We ran B3LYP-D4/C-PCM with 12 explicit outer waters on aqueous [NiCl2(OH)(H2O)3]⁻ (octahedral, triplet) and found that its average nickel–chlorine bond length is 2.506 Å, its ⟨r(Ni–OOH)⟩ is 2.012 Å, its average Ni–Ow bond distance is 2.135 Å, its number of hydrogen bonds donated to outer-sphere water molecules is 6 and its no. of H-bonds accepted from outer H₂O is 7.